First-principles data

The reaction P-O + H2O → P-OH + H-O of one molecule with one P-O bond in PSG with a 1:8 P:Si atomic ratio (modeled as Si32P4O74) (at one 1.56 Å bond picked for a low transition state, with the attacked P bonded to 4 O, and the leaving O to 1 P and 1 Si at an angle of 153° to the bond) was studied in r2SCAN+rVV10 (remark: not checked against measurements; the glass is a bond-switching model), where its reactant complex energy with respect to the isolated molecule and the empty glass equals -0.59 eV.
The reaction Si-H + NH3 → Si-NH2 + H2 of one molecule with one Si-H bond in hydrogenated amorphous silicon carbon nitride (SiCN:H) with 39 at.% H (model composition Si36N22C28H54) (at one 1.5 Å bond picked for a low transition state, with the attacked Si bonded to 2 H, 1 N and 1 C, and the leaving H to 1 Si) was studied in r2SCAN+rVV10 (remark: not checked against measurements; the glass is a bond-switching model), where its reactant complex energy with respect to the isolated molecule and the empty glass equals -0.40 eV.
Within PBE0-D3(BJ) on r2SCAN+rVV10 geometries, the reaction Si-Si + NH3 → Si-NH2 + H-Si of one molecule with one Si-Si bond in amorphous SiOₓ with x = 1.5 (modelled as Si44O66) (at one 2.33 Å bond picked as typical, with the attacked Si bonded to 3 O and 1 Si, and the leaving Si to 1 O and 3 Si at angles of 104°, 108° and 114° to the bond) (remark: not checked against measurements; the glass is a bond-switching model; other bonds change too) is found to have a reactant complex energy with respect to the isolated molecule and the empty glass of -0.26 eV.
Within r2SCAN+rVV10, the reaction Si-C + H2O → Si-OH + H-C of one molecule with one Si-C bond in CH2-bridged OSG (SiCOH) with CH2 at 25% of the bridging sites (modeled as Si32C16O48H32) (at one 1.84 Å bond picked for a low transition state, with the attacked Si bonded to 2 O and 2 C, and the leaving C to 2 H and 2 Si at angles of 105°, 113° and 122° to the bond) (remark: not checked against measurements; the glass is a bond-switching model) is found to have a reactant complex energy with respect to the isolated molecule and the empty glass of -0.44 eV.
Within r2SCAN on r2SCAN+rVV10 geometries, the reaction Si-H + H2 → Si-H + H2 of one molecule with one Si-H bond in hydrogenated amorphous silicon carbide (SiC:H) with 42% H (modelled as Si40C44H60) (at one 1.48 Å bond picked as typical, with the attacked Si bonded to H at 1.48, C at 1.84, C at 1.88 and C at 1.95 Å, and the leaving H to 1 Si) (remark: not checked against measurements; the glass is a bond-switching model) is found to have a reactant complex energy with respect to the isolated molecule and the empty glass of 0.18 eV.
The reaction P-O + NH3 → P-NH2 + H-O of one molecule with one P-O bond in borophosphosilicate glass with three B and two P to 14 Si (modelled as Si28B6P4O75) (at one 1.56 Å bond picked for a low transition state, with the attacked P bonded to 4 O, and the leaving O to 1 B and 1 P at an angle of 110° to the bond) was studied in r2SCAN on r2SCAN+rVV10 geometries (remark: not checked against measurements; the glass is a bond-switching model; other bonds change too; includes a lasting rearrangement of the glass), where its reactant complex energy with respect to the isolated molecule and the empty glass equals -0.03 eV.
Within r2SCAN+rVV10, the reaction Si-O + HCl → Si-Cl + H-O of one molecule with one Si-O bond in non-crystalline SiO2 (at one 1.62 Å bond picked for a low transition state, with the attacked Si bonded to 4 O, and the leaving O to 2 Si at an angle of 128° to the bond) (remark: not checked against measurements; a learned potential made the glass) is found to have a reactant complex energy with respect to the isolated molecule and the empty glass of -0.34 eV.
Within r2SCAN on r2SCAN+rVV10 geometries, the reaction Si-O + H2O → Si-OH + H-O of one molecule with one Si-O bond in Si27C18O45H54 model of porous organosilicate glass (SiCOH) with two methyls for every three silicon atoms (at one 1.63 Å bond picked for a low product, with the attacked Si bonded to 3 O and 1 C, and the leaving O to 2 Si at an angle of 160° to the bond) (remark: not checked against measurements; the glass is a bond-switching model) is found to have a reactant complex energy with respect to the isolated molecule and the empty glass of -0.16 eV.
Within r2SCAN+rVV10, the reaction Si-H + CH3OH → Si-OCH3 + H2 of one molecule with one Si-H bond in amorphous hydrogenated silicon nitride (SiN:H) with 20 atomic percent hydrogen (simulation cell Si44N62H26) (at one 1.47 Å bond picked for a low transition state, with the attacked Si bonded to 1 H and 3 N, and the leaving H to 1 Si) (remark: not checked against measurements; the glass is a bond-switching model) is found to have a reactant complex energy with respect to the isolated molecule and the empty glass of -0.93 eV.
Within rev-vdW-DF2 on r2SCAN+rVV10 geometries, the reaction Si-O + H2O → Si-OH + H-O of one molecule with one Si-O bond in non-crystalline Si2N2O (at one 1.64 Å bond picked as typical, with the attacked Si bonded to 1 O and 3 N, and the leaving O to 2 Si at an angle of 128° to the bond) (remark: not checked against measurements; a learned potential made the glass) is found to have a reactant complex energy with respect to the isolated molecule and the empty glass of -0.05 eV.
The reaction Si-N + H2O → Si-OH + H-N of one molecule with one Si-N bond in amorphous Si4O5N2 (at one 1.84 Å bond picked for a low transition state and for a low product, with the attacked Si bonded to 3 O and 1 N, and the leaving N to 3 Si at angles of 110° and 142° to the bond) was studied in r2SCAN+rVV10 (remark: not checked against measurements; a learned potential made the glass), where its reactant complex energy with respect to the isolated molecule and the empty glass equals -0.25 eV.